W at the Cu(111)/TaN(0001) coincidence interface with Ta-terminated WC-type TaN, solute coverage 1 atom per 0.66 nm², 4:3 coincidence cell, 30° rotation, TaN strained -0.6% and -0.6%
functional: r2SCAN meta-GGA
remark: this method missed its lab check; an idealized interface, with no sites tried inside the TaN; the host has moments that may be an artifact; the conductor would break within itself first
change in ideal work of separation per segregant atom, Rice-Wang thermodynamic model, segregant on the Cu fracture surface (negative if embrittling): 1.13 eV
Δ(2γ_int), solute on the Cu fracture surface: 0.27 J m-2

Ag at the (11-24)[1-100] symmetric tilt grain boundary in hcp Ru, one solute atom per 0.65 nm²
functional: DFT (PBEsol)
remark: only its sign in r2SCAN was checked against measurements
change in Griffith work of interfacial separation per solute atom (Rice-Wang, negative if embrittling), solute at the energetically preferred site on either fracture surface: -1.48 eV